{"compound": "Rh1 S6 Ti3(0001)", "space_group": "R-3", "method": "r2SCAN", "work function Φ [eV]": 4.90}
{"compound": "C1 Nb3 Si1(150)", "space_group": "Cmcm", "method": "r2SCAN+rVV10", "work function Φ [eV]": 4.10}
{"compound": "Ba1 Bi2 Pd4(310)", "space_group": "I4/mcm", "method": "r2SCAN", "work function Φ [eV]": 3.70}
{"compound": "Mo3Te4", "space_group": "R-3", "system": "(10-11) surface", "method": "r2SCAN", "work function Φ [eV]": 5.07}
{"compound": "ScFe3Si2", "space_group": "P6/mmm", "system": "(11-21) surface", "method": "r2SCAN", "work function Φ [eV]": 4.07}
{"compound": "A15 Nb3Si", "space_group": "Pm-3n", "system": "(211) surface", "method": "r2SCAN", "work function Φ [eV]": 3.78}
{"compound": "Bi1 Mo1 O4(102)", "space_group": "Cmcm", "method": "r2SCAN", "work function Φ [eV]": 4.73}
{"compound": "GdNiSi3", "space_group": "Cmmm", "system": "(131) surface", "method": "r2SCAN+rVV10", "work function Φ [eV]": 4.01}
{"compound": "Cu8 Ni4 Y1(001)", "space_group": "I4/mmm", "system": "NM calculation", "method": "r2SCAN", "work function Φ [eV]": 4.27}
{"compound": "Se7 Y4(001)", "space_group": "P-42m", "method": "r2SCAN+rVV10", "work function Φ [eV]": 5.12}
{"compound": "Fe7 Ni2(01-12)", "space_group": "P-3m1", "method": "r2SCAN", "work function Φ [eV]": 4.40}
{"compound": "Mn6 Sc1 Si6(10-11)", "space_group": "P6/mmm", "method": "r2SCAN", "work function Φ [eV]": 4.66}
{"compound": "Ir2 Mg3 P2(170)", "space_group": "Cmcm", "method": "r2SCAN", "work function Φ [eV]": 3.65}
{"compound": "Cu3 Mn3 Te8(0001)", "space_group": "R-3m", "method": "r2SCAN", "work function Φ [eV]": 5.20}
{"compound": "In5 Ir1 Na1(101)", "space_group": "P4/mmm", "method": "r2SCAN", "work function Φ [eV]": 3.43}
{"compound": "S1 Sb4 Y5(001)", "space_group": "I4/m", "method": "r2SCAN+rVV10", "work function Φ [eV]": 3.64}